Computed values

LaAu<sub>9</sub>Zn<sub>3</sub> in P-1, neutral gold self-interstitial, 26 atoms per supercell, pure elements as reference by DFT (r2SCAN) -> formation energy E<sub>f</sub> 1.45 eV
shandite-type Pd<sub>3</sub>Tl<sub>2</sub>S<sub>2</sub>, neutral sulfur vacancy, 28 atoms per supercell, pure elements as reference by PET-OMAD-S (machine-learned potential) -> formation energy E<sub>f</sub> 2.00 eV
NbRuPt2 in P4/mmm, neutral H interstitial, 32-atom cell, from the pure elements by DFT (r2SCAN) -> formation energy E<sub>f</sub> 0.63 eV
Hf<sub>2</sub>Pt<sub>9</sub>Bi in P4/mmm, neutral platinum antisite on the hafnium site, 24 atoms per supercell, pure elements as reference by hybrid DFT (HSE06) (remark: doubtful: it includes the strain energy of another functional's geometry) -> formation energy E<sub>f</sub> 4.84 eV
Sn2GeSi9 in Pmm2, neutral Si vacancy (site 5 of 9), 48-atom cell, from the pure elements by hybrid DFT (HSE06) (remark: doubtful: it includes the strain energy of another functional's geometry) -> formation energy E<sub>f</sub> 3.67 eV
Ba<sub>6</sub>PtAu<sub>2</sub>Zn in R3, neutral barium vacancy (site 1 of 2), 30 atoms per supercell, pure elements as reference by r2SCAN+SOC (remark: doubtful: it includes the strain energy of another functional's geometry) -> formation energy E<sub>f</sub> 1.46 eV
Rh<sub>5</sub>Pt<sub>2</sub> in I4/mmm, neutral rhodium vacancy (site 3 of 3), 35-atom supercell, Rh-rich conditions by DFT-PBEsol -> formation energy E<sub>f</sub> 2.13 eV
Zn<sub>3</sub>GeSb<sub>4</sub> in I-42m, neutral zinc vacancy (site 1 of 2), 32 atoms per supercell, pure elements as reference by DFT (LDA) (remark: doubtful: it includes the strain energy of another functional's geometry) -> formation energy E<sub>f</sub> 1.66 eV
NaCaIrH<sub>6</sub> in F-43m, neutral iridium vacancy, 72 atoms per supercell, pure elements as reference by DFT (r2SCAN) -> formation energy E<sub>f</sub> 9.43 eV
PtAu<sub>4</sub>Ag in Cmmm, neutral silver vacancy, 36 atoms per supercell, pure elements as reference by DFT-PBEsol -> formation energy E<sub>f</sub> 1.06 eV
Mg5IrPt4 in P4/mmm, neutral Ir vacancy, 40-atom cell, from the pure elements by optB88-vdW (remark: doubtful: it includes the strain energy of another functional's geometry) -> formation energy E<sub>f</sub> 0.28 eV
Sn<sub>3</sub>Ge<sub>3</sub>Si<sub>10</sub> in Cm, neutral tin vacancy (next to 1 Ge and 3 Si), 32 atoms per supercell, pure elements as reference by SevenNet-l3i5 (machine-learned potential) -> formation energy E<sub>f</sub> 2.13 eV
Pt<sub>2</sub>Pd<sub>9</sub>Cu in P4/mmm, neutral nitrogen interstitial, 48 atoms per supercell, pure elements as reference by DFT (r2SCAN) -> formation energy E<sub>f</sub> 1.71 eV
Pb<sub>3</sub>SnSe<sub>3</sub>Te in Amm2, neutral lead vacancy (next to 5 Se and 1 Te), 32 atoms per supercell, pure elements as reference by MS0 (remark: doubtful: it includes the strain energy of another functional's geometry) -> formation energy E<sub>f</sub> 1.44 eV
PdNF in P-1, neutral palladium vacancy, 36 atoms per supercell, pure elements as reference by DFT-PBEsol -> formation energy E<sub>f</sub> 0.56 eV
AgCuNiSn in R-3m, neutral nickel vacancy, 32 atoms per supercell, pure elements as reference by DFT-PBEsol -> formation energy E<sub>f</sub> 0.07 eV
La<sub>10</sub>In<sub>3</sub>Sb<sub>3</sub> in P-62m, neutral antimony vacancy, 32 atoms per supercell, pure elements as reference by hybrid DFT (HSE06) (remark: doubtful: it includes the strain energy of another functional's geometry) -> formation energy E<sub>f</sub> 4.07 eV
Ti<sub>5</sub>Pd in P4/mmm, neutral titanium antisite on the palladium site, 24-atom supercell, Ti-rich conditions by hybrid DFT (HSE06) (remark: doubtful: it includes the strain energy of another functional's geometry) -> formation energy E<sub>f</sub> 1.49 eV
Ca<sub>4</sub>MgSe<sub>5</sub> in R-3m, neutral magnesium antisite on the calcium site (site 2 of 2), 30 atoms per supercell, pure elements as reference by DFT (r2SCAN) -> formation energy E<sub>f</sub> 1.91 eV
YAgSnTe3 in P21/m, neutral Te vacancy (next to 2 Sn and 3 Y), 24-atom cell, from the pure elements by vdW-DF-cx (remark: doubtful: it includes the strain energy of another functional's geometry) -> formation energy E<sub>f</sub> 3.37 eV
Ta5WCN5 in Pm, neutral Ta vacancy (site 5 of 5), 24-atom cell, from the pure elements by WC (remark: doubtful: it includes the strain energy of another functional's geometry) -> formation energy E<sub>f</sub> 4.18 eV
TaSn3S6Se2, neutral S vacancy (site 3 of 6) in a sheet, 36-atom cell, from the pure elements by PET-OMAD-S (machine-learned potential) -> formation energy E<sub>f</sub> 1.71 eV
InGa<sub>5</sub>AlP<sub>7</sub> in Imm2, neutral gallium vacancy (site 3 of 5), 28 atoms per supercell, pure elements as reference by DFT (r2SCAN) (remark: doubtful: it includes the strain energy of another functional's geometry) -> formation energy E<sub>f</sub> 4.70 eV
La2Au4Ga3Sb in P-4m2, neutral Ga-on-Au antisite (site 2 of 3), 30-atom cell, from the pure elements by BEEF-vdW (remark: doubtful: it includes the strain energy of another functional's geometry) -> formation energy E<sub>f</sub> 0.00 eV
HfZr<sub>12</sub>Zn<sub>3</sub> in P4/mmm, neutral zirconium vacancy (site 2 of 5), 32 atoms per supercell, pure elements as reference by DFT-PBEsol -> formation energy E<sub>f</sub> 1.74 eV
Pd<sub>9</sub>AgZn<sub>2</sub> in P4/mmm, neutral zinc vacancy, 48 atoms per supercell, pure elements as reference by vdW-DF2 (remark: doubtful: it includes the strain energy of another functional's geometry) -> formation energy E<sub>f</sub> 1.18 eV
Zr<sub>3</sub>InC in C2/m, neutral zirconium vacancy (14-fold site), 30 atoms per supercell, pure elements as reference by WC (remark: doubtful: it includes the strain energy of another functional's geometry) -> formation energy E<sub>f</sub> 2.82 eV
Y<sub>2</sub>ZnGa<sub>3</sub> in P3m1, neutral gallium vacancy (site 1 of 3), 24 atoms per supercell, pure elements as reference by PET-OMat-S (machine-learned potential) -> formation energy E<sub>f</sub> 1.34 eV
Mg<sub>3</sub>Pb<sub>5</sub>S<sub>7</sub>Se in Cm, neutral sulfur vacancy (site 4 of 7), 48 atoms per supercell, pure elements as reference by PET-OMAD-S (machine-learned potential) -> formation energy E<sub>f</sub> 3.07 eV
huntite-type TmAl<sub>3</sub>B<sub>4</sub>O<sub>12</sub>, neutral boron vacancy (site 1 of 2), 40 atoms per supercell, pure elements as reference by MACE-MPA-0 (machine-learned potential) -> formation energy E<sub>f</sub> 10.82 eV
MgSc<sub>3</sub>N in Pm-3m, neutral magnesium vacancy, 35 atoms per supercell, pure elements as reference by DFT (LDA) (remark: doubtful: it includes the strain energy of another functional's geometry) -> formation energy E<sub>f</sub> 2.30 eV
Mg<sub>3</sub>Zn<sub>8</sub>Sn in P3m1, neutral zinc vacancy (site 2 of 4), 36 atoms per supercell, pure elements as reference by DFT-PBEsol -> formation energy E<sub>f</sub> 0.39 eV